DFT results

Task: estimate the DFT-LDA result for Li and Si co-doped wurtzite AlN (12.5% and 25% of cation sites, respectively) (relaxed lattice parameters and positions (zero stress), one Al30Si12Li6N48 SQS, no configurational averaging) (remark: not checked against measurements).
Answer: lattice constant a 3.056 Å and lattice constant c 4.893 Å

Task: estimate the LAK + Boltzmann transport with a constant relaxation time result for CoMo2B2 in Immm (relaxed using the r2SCAN functional, a the shortest axis and c the longest) (remark: the same calculation in r2SCAN missed its lab check on Hall coefficients for a constant mean free path).
Answer: ordinary weak-field Hall coefficient at 295 K (negative if electron-like) (field along a) 0.523 ×10⁻¹⁰ m³/C, ordinary weak-field Hall coefficient at 295 K (negative if electron-like) (field along b) -1.00 ×10⁻¹⁰ m³/C, ordinary weak-field Hall coefficient at 295 K (negative if electron-like) (field along c) 1.75 ×10⁻¹⁰ m³/C and ordinary weak-field Hall coefficient at 295 K (negative if electron-like) (averaged over directions) 0.423 ×10⁻¹⁰ m³/C

Q: What does r2SCAN meta-GGA give for migration of the germanium interstitial in ZnGaInO4 in P2/m (with its cations ordered, path: the lowest for long-range travel along one line, charge +2) (remark: a rival form or path lies close; not checked against measurements)?
A: The migration volume (positive if pressure raises the barrier) is 2.6 Å³, the slope of the migration barrier with tensile biaxial strain in the (001) plane is -15 meV/% and the slope of the migration barrier with tensile strain under uniaxial stress along [100] is -16 meV/%.

Q: What does rev-vdW-DF2//r2SCAN+rVV10 give for the reaction Ta(NtBu)(NMe2)3 → C10H26N4Ta* + H* (by C-H scission; Ta(NtBu)(NMe2)3 = (tert-butylimido)tris(dimethylamido)tantalum) at a full inhibitor layer of (dimethylamino)trimethylsilane (bound by SiMe3(NMe2) → SiC5H14N* + ½ H2; 2.0 per nm²) on W(110) (clean surface) (simulation cell cross-section 1.48 nm²) (remark: not checked against measurements; the inhibitors move aside, over an unknown barrier)?
A: The transition-state energy (relative to the separated reactants) is 0.94 eV, the activation barrier (from the adsorbed state) is 1.58 eV, the shift of the transition-state energy by the inhibitor (inhibited less uninhibited surface, each at its best site) is 4.32 eV and the reaction energy (from the separated reactants to the adsorbed products) is -0.15 eV.

Q: What does PBE0-D3(BJ) give for the gas-phase reaction ZnCl(NHEt) → ZnCl + NHEt?
A: The Zn-N distance to the leaving ligand in the reactant is 1.794 Å, the total Wiberg-Mayer bond order to the leaving ligand is 0.57, the relaxed force constant of the bond that breaks is 305 N/m, the Bader charge on the leaving ligand in the reactant is -0.49 e and the electronic dissociation energy to unrelaxed fragments is 311 kJ/mol.

Task: estimate the harmonic transition-state theory on optB88-vdW//rev-vdW-DF2 result for the splitting of a C6 chain into CCCCC and a single carbon atom (all adsorbed) on the silicon-terminated (10-12) face of TaSi2 (chain-C6: a chain of bare carbon atoms) (remark: the same calculation in rev-vdW-DF2 missed its lab check on barriers; the surface itself rearranges).
Answer: log10 of the forward rate constant in s⁻¹ (200 °C) -6.5, log10 of the forward rate constant in s⁻¹ (300 °C) -3.0, log10 of the forward rate constant in s⁻¹ (400 °C) -0.6 and log10 of the backward rate constant in s⁻¹ (300 °C, per site at unit coverages) 3.9

Task: estimate the PBEsol + Boltzmann transport with a constant mean free path result for SnCuZr in Pnma (r2SCAN-relaxed structure, b < a < c) (remark: the same calculation in r2SCAN missed its lab check; so anisotropic that a polycrystal's value can lie far from the mean).
Answer: ordinary weak-field Hall coefficient at 295 K (negative if electron-like) (field along a) 14.3 ×10⁻¹⁰ m³/C, ordinary weak-field Hall coefficient at 295 K (negative if electron-like) (field along b) 3.99 ×10⁻¹⁰ m³/C, ordinary weak-field Hall coefficient at 295 K (negative if electron-like) (field along c) -2.82 ×10⁻¹⁰ m³/C and ordinary weak-field Hall coefficient at 295 K (negative if electron-like) (averaged over directions) 5.14 ×10⁻¹⁰ m³/C

Task: estimate the transition-state theory on r2SCAN+rVV10 result for the reaction O-H* + Hf(MeCp)2Me2 → O-Hf(MeCp)2Me* + CH4 (Hf(MeCp)2Me2 = dimethylbis(methylcyclopentadienyl)hafnium) on amorphous TiO2 surface with an OH density of 4.1 nm⁻² (in-plane cell area 1.46 nm², pressure of the gas 10 Pa) (remark: this method missed its lab check on sticking probabilities; one patch of a glass that a learned potential made).
Answer: Arrhenius activation energy of the reaction from the adsorbed state (250 °C) 0.24 eV, log10 of the prefactor of the reaction from the adsorbed state in s⁻¹ (250 °C) 11.8, log10 of the rate constant of the reaction from the adsorbed state in s⁻¹ (250 °C) 9.5, log10 of the reverse rate constant in s⁻¹ (250 °C) -10.4 and log10 of the reaction probability per collision (250 °C) 0.0

Q: What does HSE06-D3(BJ)//r2SCAN+rVV10 give for the reaction [C2H3O2]* + Mo(cht)(CO)3 → [C2H3O2]Mo(cht)(CO)2* + CO (Mo(cht)(CO)3 = tricarbonyl(cycloheptatriene)molybdenum) at a full inhibitor layer of acetic acid (bound by AcOH + OH* → C2H3O2* + H2O; 5.4 per nm²) on amorphous Al2O3 surface with an OH density of 7.2 nm⁻² (simulation cell cross-section 1.11 nm²) (remark: not checked against measurements; one patch of a glass that a learned potential made; the reference layer relaxed to a lower form; the slab has a lower form)?
A: The reaction energy (from the separated reactants to the adsorbed products) is 0.53 eV and the reaction energy (from the separated reactants to the separated products) is 0.78 eV.

Q: What does r2SCAN+rVV10 give for wurtzite AlN with Sc on 33.3% of the cation sites ((0001) film at -3% biaxial strain, one quasi-random Al32Sc16N48 cell) (remark: not checked against measurements)?
A: The static permittivity perpendicular to c (at fixed strain) is 9.19 and the static permittivity along c (at fixed strain) is 11.16.

Q: What does r2SCAN+rVV10//rev-vdW-DF2 give for the reaction CH3CCH* → CH3CC* + H* on Ru(10-15) (remark: the same calculation in rev-vdW-DF2 missed its lab check)?
A: The activation barrier from the adsorbed reactant is 0.13 eV and the energy of the transition state relative to the gas-phase reactant is -3.42 eV.

Q: What does r2SCAN+rVV10 give for a periodic (001) heterostructure of alternating SrTiO3 and BaTiO3 perovskite layers (2 and 2 cation planes in turn, stress-free, space group Cm) (remark: not checked against measurements)?
A: The effective coordination number of Ba is 11.9, the largest displacement of Ba from its ideal site is 0.11 Å, the mean bond length of Ti is 1.953 Å, the shortest bond of Ti is 1.850 Å, the effective coordination number of Ti is 5.6 and the largest displacement of Ti from its ideal site is 0.20 Å.